According to DFT (PBEsol), calcite-type MgCO3 (-3% [1-100] uniaxial strain) has a strain energy per atom of 5.948 meV atom⁻¹ and a uniaxial stress (tension positive) of -6.597 GPa. At the DFT (r2SCAN) level, orthorhombic perovskite LaGaO3 (+1.2% shear, axes [100] and [010]) shows a strain energy per atom of 0.521 meV atom⁻¹ and a shearing stress of 1.171 GPa. At the LDA+U level, trigonal Li2TiN2 [P-3m1, #164] (+2.4% [1-100] uniaxial strain) shows a strain energy per atom of 5.403 meV atom⁻¹ and a uniaxial stress (tension positive) of 8.417 GPa. At the EAM (force field) level, tetragonal Ag5Al [P4/mmm, #123] (+1.5% [100] uniaxial strain) shows a strain energy per atom of 0.909 meV atom⁻¹ and a uniaxial stress (tension positive) of 1.084 GPa. At the EAM (force field) level, trigonal Pt3CuAl2 [P3m1, #156] ((0001) biaxial strain, ε = +1.2%) (remark: doubtful: it relaxed to a cell whose proportions differ from the given one's by over 8%) shows a strain energy per atom of 3.844 meV atom⁻¹ and a mean in-plane normal stress in the tension-positive convention of 3.470 GPa. At the DFT (r2SCAN) level, Ta2O5 [C2/m] (+1% biaxial strain in the (100) plane) shows a strain energy per atom of 1.639 meV atom⁻¹ and a mean in-plane normal stress in the tension-positive convention of 1.488 GPa. At the DFT (r2SCAN) level, CsCl-type KH ((001) biaxial strain, ε = +1.2%) shows a strain energy per atom of 0.916 meV atom⁻¹ and a mean in-plane normal stress in the tension-positive convention of 0.623 GPa. At the DFT (PBEsol) level, orthorhombic BiMoN3 [Cmcm, #63] ((001) biaxial strain, ε = -2%) shows a strain energy per atom of 9.829 meV atom⁻¹ and a mean in-plane normal stress in the tension-positive convention of -5.926 GPa. At the DFT (PBEsol) level, triclinic RbCdSbBr3Cl3 [P1, #1] (uniaxial [100] strain of +1.6%, laterally clamped) shows a strain energy per atom of 0.664 meV atom⁻¹ and a uniaxial stress (tension positive) of 0.382 GPa. According to DFT (PBEsol), rhombohedral InAl3P2Sb2 [R3m, #160] ((0001) biaxial strain, ε = +1%) has a strain energy per atom of 2.052 meV atom⁻¹ and a mean in-plane normal stress in the tension-positive convention of 1.266 GPa. At the DFT (PBEsol) level, triclinic CdInAlSe3Te [P1, #1] (+3.6% [100] uniaxial strain) shows a strain energy per atom of 3.152 meV atom⁻¹ and a uniaxial stress (tension positive) of 1.040 GPa. At the rigid-ion Morse (force field) level, tetragonal Mg2ZnO3 [I4/mmm, #139] (+1.2% [110] uniaxial strain) shows a strain energy per atom of 0.955 meV atom⁻¹ and a uniaxial stress (tension positive) of 2.663 GPa. According to r²SCAN+D3(BJ)-ATM, cubic K2LiAlH6 ((001) biaxial strain, ε = -0.8%) has a strain energy per atom of 0.285 meV atom⁻¹ and a mean in-plane normal stress in the tension-positive convention of -0.506 GPa. At the DFT (PBEsol) level, rhombohedral NaRb2TlF6 [R-3, #148] ((0001) biaxial strain, ε = -2.25%) shows a strain energy per atom of 3.439 meV atom⁻¹ and a mean in-plane normal stress in the tension-positive convention of -1.428 GPa. At the DFT-LDA level, Hf3N4 [C2/m] (-2.25% biaxial strain in the (001) plane) shows a strain energy per atom of 18.09 meV atom⁻¹ and a mean in-plane normal stress in the tension-positive convention of -10.46 GPa. At the PET-OMat-S (machine-learned potential) level, rhombohedral AuBiS2 [R-3m, #166] ((0001) biaxial strain, ε = +0.75%) shows a strain energy per atom of 0.436 meV atom⁻¹ and a mean in-plane normal stress in the tension-positive convention of 0.315 GPa.